With DFT (r2SCAN), we obtain for Ba1 Co1 O3 (P6₃/mmc) a ΔEf of -1.96 eV per atom.
With DFT (r2SCAN), we obtain for Cl6 Li1 V2 (P3̄1c) an atomic volume of 19.9 A^3/atom.